DyNa₃Nd₂Se₆ (space group C2/m)
functional: r²SCAN+rVV10
energy separation between the two highest valence bands: 0.00 eV

SnTaZr (space group I4/mmm)
functional: DFT (r2SCAN)
heat of formation: -0.40 eV per atom